Simulation summary

formula & space group & case & theory & surface energy [J/m2] \\
\hline
Ni$_3$AgSn$_2$Bi intermetallic & No. 8 & (0 1 0)-oriented surface, 10.4 Å film & PET-OMat-S (machine-learned potential) & 0.9 \\
CdZn$_3$O$_4$ (cadmium zinc oxide) & No. 121 & (1 0 0)-oriented surface, 11.7 Å film & DFT-r2SCAN & 2.0 \\
Pt$_2$AuGa$_2$ intermetallic & No. 127 & (1 0 0)-oriented surface, 3.7 Å film & DFT-r2SCAN & 1.5 \\
Y$_6$AsSb$_5$(0 1 0) slab & No. 12 & 19.3 Å film & DFT-PBEsol & 1.1 \\
BaBi$_2$O$_6$ (barium bismuth oxide) & No. 162 & (10$\bar{1}$1)-oriented surface, 11.1 Å film & SevenNet-0+D3(BJ) (machine-learned potential) & 0.8 \\
TaNbN (tantalum niobium nitride) & No. 164 & (11$\bar{2}$0)-oriented surface, 9.3 Å film & DFT-r2SCAN & 2.8 \\
CaMgAgGa intermetallic & No. 216 & (1 1 0)-oriented surface, 4.9 Å film & DFT-PBEsol & 0.7 \\
orthorhombic SrNbO$_3$(0 0 1) slab & - & 11.3 Å film & DFT-r2SCAN & 1.4 \\
V$_5$MnRu$_4$ intermetallic & No. 123 & (1 0 1)-oriented surface, 11.5 Å film & DFT-r2SCAN & 3.0 \\
Hf$_6$In$_2$N (hafnium indium nitride) & No. 164 & (0001)-oriented surface, 15.3 Å film & DFT-r2SCAN & 1.9 \\
Hf$_5$N$_4$ (hafnium nitride) & No. 87 & (0 0 1)-oriented surface, 9.1 Å film & PET-OMAD-S (machine-learned potential) & 1.5 \\
VO$_2$ (vanadium dioxide) & No. 87 & (1 1 0)-oriented surface, 14.1 Å film & SevenNet-l3i5 (machine-learned potential) & 0.5 \\
MgYRh intermetallic & No. 62 & (0 0 1)-oriented surface, 12.7 Å film & DFT-r2SCAN & 1.3 \\
SrNiAl$_2$ intermetallic & No. 160 & (11$\bar{2}$0)-oriented surface, 10.5 Å film & PET-OMat-S (machine-learned potential) & 0.9 \\
MgYGe (magnesium yttrium germanide) & No. 139 & (0 0 1)-oriented surface, 22.7 Å film & DFT-r2SCAN & 0.9 \\
Sr$_3$Au$_2$Sn intermetallic & No. 123 & (1 0 1)-oriented surface, 3.6 Å film & DFT-PBEsol & 0.8 \\